CH<sub>2</sub> on Co/Si-terminated CoSi(100) with 6.8 preadsorbed CH<sub>3</sub> per nm², A = 1.17 nm² / rev-vdW-DF2 (remark: the layer rearranges into a higher form than its reference, and a lower one may exist) / shortest C–Si bond length between adsorbate and surface: 1.84 Å / shortest C–Co bond length between adsorbate and surface: 1.96 Å / intra-adsorbate C–H bond length: 1.10 Å